Computed values

1. KCeIO₆ (P312): r²SCAN net spin moment 0.00 μB/atom
2. CsCu₂S₂ (Pnnm): rev-vdW-DF2 net spin moment 0.00 μB/atom
3. Li₂CrO₃ (Fddd): r2SCAN+U cell volume per atom 8.3 Å³/atom
4. Ba(N₃)Cl (P2₁/m): HSE calculated E_g^dir 5.54 eV
5. KAlW₂O₈ (P-3m1): HSE calculated E_g^dir 6.30 eV
6. NaTi₃N₄ (C2/m): r²SCAN G 168 GPa, elastic modulus (E) 399 GPa
7. Li₂CdF₄ (C2/m): rev-vdW-DF2 E_form -2.69 eV per atom
8. K₂MgRuH₆ (P-3m1): rev-vdW-DF2 E_form -0.34 eV per atom
9. ScSn5 (Cmcm): GGA-PBEsol density 6.98 g/cm^3, electronic density of states at the Fermi level N(E_F) 0.53 per eV per atom
10. AuSe₆Cl₂ (P-1): r²SCAN transport spin polarisation P_t (negative for minority spin) 0.0 %, smallest principal plasma frequency 0.55 eV, largest r2SCAN plasma frequency ω_p over all directions 3.63 eV, ρλ figure of merit 49.2 10⁻¹⁶ Ω m², best-axis ρλ product 18.3 10⁻¹⁶ Ω m², resistivity times electron mean free path along the axis where the product is largest 537.4 10⁻¹⁶ Ω m²
11. 1T'''-MoS₂: derived from perturbation theory for the dielectric response (r2SCAN) maximum principal refractive index n_max 4.46, average Born effective charge of Mo 2.22 e
12. K3Cu4S4 (C2/m): r2SCAN+rVV10 cell volume per atom 20.6 Å³/atom